DFT results

crystal  space group  case  functional  remark  energy of formation [eV per atom]
Ti3Rh2Cu  P-3m1  -  GGA-PBEsol  -  -0.5
Al1 Hf1 Pd1 Pt1  F4̄3m  -  MACE-MPA-0 (machine-learned potential)  -  -1.0
Cd1 O8 Sr1 W2  I4̄  -  r²SCAN  -  -2.4
Co7 Ti1  P6̄m2  -  AM05  doubtful: it includes the strain energy of another functional's geometry  -0.1
Al7 As3 P2 Sb2  R3m  -  PET-MAD-S 1.6+D3(BJ) (machine-learned potential)  -  -0.5
Cs1 O2 Sm1  R3̄m  -  GGA-PBEsol  -  -2.5
Ga5 In3 S3 Se5  P3m1  -  rev-vdW-DF2  -  -0.6
Pb1 Te2 Zn1  P4/mmm  -  vdW-DF-C09  doubtful: it includes the strain energy of another functional's geometry  0.0
Ge4 La2 Mn3 Zn1  P4̄m2  -  r²SCAN  doubtful: it includes the strain energy of another functional's geometry  -0.6
Cu2CdGeTe4  I-42m  -  LDA  -  -0.1
Nb1 Rh1  P2/m  -  MACE-MPA-0 (machine-learned potential)  -  -0.4
ReCo3  P63/mmc  -  GGA-PBEsol  -  0.0
Pd1 Ru1 Sb1  F4̄3m  -  r2SCAN+rVV10  -  -0.1
S3 Sb1  P1̄  -  HSE06+D3(BJ)  doubtful: it includes the strain energy of another functional's geometry  -0.1
MnNi6  C2/m  -  r²SCAN  doubtful: it includes the strain energy of another functional's geometry  0.0
O1 Te1 Zr1  P6₃mc  -  r2SCAN+D3(BJ)  -  -2.2
Hg2 Se1 Sn2 Te3  I4/mmm  -  GGA-PBEsol  -  -0.2
SrZrNi2Sb2  R3m  -  SevenNet-0 (machine-learned potential)  -  -0.7
Bi1 Cl6 Rb1  R3̄m  -  PET-OMat-S (machine-learned potential)  -  -1.1
Ag1 In5  Cmmm  -  GGA-PBEsol  -  0.0
Ni3 Rh1 Ru4  P2/m  -  HSE  -  0.3
Mn2 S4 V1  C2/m  -  GGA-PBEsol  -  -0.8
Pb3CdSe4  I4/mmm  I4/mmm order  GGA-PBEsol  -  -0.5
Nb2Ir5Mn  Amm2  -  BEEF-vdW  doubtful: it includes the strain energy of another functional's geometry  -0.5